Simulation summary

- cubic Fe (#225): SCAN (remark: doubtful) density of states within about 0.2 eV of the Fermi energy 1.536 states/eV per atom, mean magnitude of the group velocity on the Fermi surface 3.845 10⁵ m/s
- tetragonal CsCeO₂ (#123), [001] axis strained uniaxially by +2%: DFT-PBE (remark: doubtful) density of states within about 0.2 eV of the Fermi energy 0.872 states/eV per atom, spin polarization P close to the Fermi level 82.07 %
- orthorhombic Si₃GeSn₂ (#44), [001] axis strained uniaxially by +0.8%: SCAN density of states within about 0.2 eV of the Fermi energy 0.049 states/eV per atom, E_strain 0.549 meV atom⁻¹, stress along the uniaxial loading direction (positive for tension) 0.711 GPa
- cubic CaAl₂ (#227), lattice fixed to that of BaAl₂: WC (remark: doubtful) density of states within about 0.2 eV of the Fermi energy 0.541 states/eV per atom
- B2 AuCd: LDA+SOC density of states within about 0.2 eV of the Fermi energy 0.242 states/eV per atom, mean magnitude of the group velocity on the Fermi surface 14.90 10⁵ m/s
- trigonal InGaNAs (#156), +3% strain along [0001], no Poisson relaxation: DFT-PBE density of states within about 0.2 eV of the Fermi energy 0.123 states/eV per atom
- A15 V₃Si (#223), (111) plane strained biaxially by +1%, remaining dimensions unchanged: DFT-PBEsol density of states within about 0.2 eV of the Fermi energy 1.525 states/eV per atom, E_strain 3.556 meV atom⁻¹, average in-plane stress (tensile positive) 4.369 GPa
- rhombohedral PtCu₂Al₂ (#160): DFT (LDA) density of states within about 0.2 eV of the Fermi energy 0.384 states/eV per atom